Simulation summary

r²SCAN run on symmetric [001] tilt boundary Σ5(310) in fcc Rh finished: shortest Rh-Rh distance = 2.45 Å
r²SCAN run on rhodium aluminide (RhAl) in Pm3̄m, in shear on (112) along [-1-11], other stresses relaxed finished: shortest Rh-Rh distance (among the unstrained crystal's neighbours, at the highest stress) = 2.78 Å, longest Rh-Rh distance (among the unstrained crystal's neighbours, at the highest stress) = 3.54 Å, shortest Al-Al distance (among the unstrained crystal's neighbours, at the highest stress) = 2.78 Å, longest Al-Al distance (among the unstrained crystal's neighbours, at the highest stress) = 3.54 Å, shortest Rh-Al distance (among the unstrained crystal's neighbours, at the highest stress) = 2.54 Å, longest Rh-Al distance (among the unstrained crystal's neighbours, at the highest stress) = 2.74 Å